Co8 Rh1 Ti3 (space group No. 10) | LDA | net moment 0.1 μB per atom
As1 La2 Sb1 (space group No. 166), Se(As) center, substituted fraction x = 1/7 | r²SCAN (remark: doubtful: the average over energy may be far from the value at the Fermi level itself, and can even change the other way) | density of states within about 0.4 eV of the Fermi level 0.159 states/eV per atom
Co4 Fe2 Ni1 Ru3 (space group No. 6) | MACE-MPA-0 (machine-learned potential) | elastic Debye temperature 407.8 K
Au5 Co1 (101) surface (space group No. 123), thickness t = 11.1 Å | PBEsol | density of states within about 0.2 eV of the Fermi level 0.693 states/eV per atom | spin polarisation near the Fermi level -49.63 % | largest spin moment on one atom 1.907 μB
Ga1 Pt1 V1 (space group No. 63) | PBEsol+DMFT | largest lasting moment of a d shell in the paramagnet 1.547 μB | largest instantaneous moment of a d shell 2.371 μB
Ga1 Ni7 P2 (100) surface (space group No. 139), thickness t = 5.4 Å | WC | work function 4.4 eV
Co1 I4 Rb2 (space group No. 11), Co(i)[0] center, 28-atom supercell | WC | net spin moment of the cell 13 μB | largest spin moment on one atom 2.270 μB
Pt1 Se6 Sn1 Ti1 (space group No. 149), 2D sheet, number of layers: 1 | LDA | ionization potential 5.8 eV
Pt1 S2 Se2 Te1 (space group No. 1) | optB88-vdW | calculated band gap 0.0 eV
Pb4 S1 Te3 (space group No. 12) | PBEsol | energy of formation -0.4 eV per atom
Pr2CuO4 (praseodymium cuprate) (space group No. 139), (100) facet, thickness t = 9.8 Å | PBEsol | mean distance to the nearest neighbour 2.117 Å | distance between the film's outermost nuclei 7.968 Å | shortest distance between two atoms 1.858 Å
SrPd2ZnAl (space group I-4m2) | PET-OMat-S (machine-learned potential) | volume 21 Å³ per atom